First-principles data

formula; space group; system; functional; result
Sr2ZrHfO6; C2/m; -; SOGGA11; E_form -2.93 eV/atom
Ba3IrO6; C2/m; -1.2% isotropic strain within the (010) plane; GGA-PBEsol; magnetic moment per atom 0.29 μB/atom
HfNb3C2P2; P3m1; -; r²SCAN; E_form -1.02 eV/atom
YbNi2Ge2; I4/mmm; -; r2SCAN+rVV10; volume 15.7 A^3/atom